Simulation summary

According to r2SCAN+rVV10, amorphous ZTO (Zn:Sn = 70:30) (remark: a learned potential made the glass) has a mean Born charge (O) of -2.07 e, a mean Born charge (Sn) of 3.96 e and a mean Born charge (Zn) of 2.15 e. At the r2SCAN+rVV10 level, amorphous Si31.3Sr3.1O65.6 (remark: a learned potential made the glass) shows a mean Born charge (O) of -1.63 e, a mean Born charge (Si) of 3.19 e and a mean Born charge (Sr) of 2.38 e. According to r2SCAN+rVV10, amorphous germanium-tellurium-selenium (27 at.% Ge, 28 at.% Te and 45 at.% Se) (remark: a learned potential made the glass) has a mean Born charge (Ge) of 2.35 e, a mean Born charge (Se) of -1.36 e and a mean Born charge (Te) of -0.08 e. According to r2SCAN+rVV10, amorphous Ti67Ge33 oxide (remark: a learned potential made the glass) has a mean Born charge (Ge) of 3.94 e, a mean Born charge (O) of -2.26 e and a mean Born charge (Ti) of 4.80 e. According to r2SCAN+rVV10, amorphous Sn43Ga37Al13Zn7 oxide (remark: a learned potential made the glass) has a mean Born charge (Al) of 2.85 e, a mean Born charge (Ga) of 3.02 e, a mean Born charge (O) of -2.01 e, a mean Born charge (Sn) of 4.02 e and a mean Born charge (Zn) of 2.22 e. At the r2SCAN+rVV10 level, amorphous Y15.4Zr15.4Hf5O64.1 (remark: a learned potential made the glass) shows a mean Born charge (Hf) of 4.84 e, a mean Born charge (O) of -2.52 e, a mean Born charge (Y) of 3.90 e and a mean Born charge (Zr) of 4.97 e. At the r2SCAN+rVV10 level, amorphous Sb31As13Se56 (remark: a learned potential made the glass) shows a mean Born charge (As) of 1.04 e, a mean Born charge (Sb) of 3.07 e and a mean Born charge (Se) of -1.97 e. According to r2SCAN+rVV10, amorphous germanium-arsenic-antimony-selenium (12 at.% Ge, 17 at.% As, 27 at.% Sb and 44 at.% Se) (remark: a learned potential made the glass) has a mean Born charge (As) of -0.19 e, a mean Born charge (Ge) of 2.22 e, a mean Born charge (Sb) of 2.22 e and a mean Born charge (Se) of -1.87 e.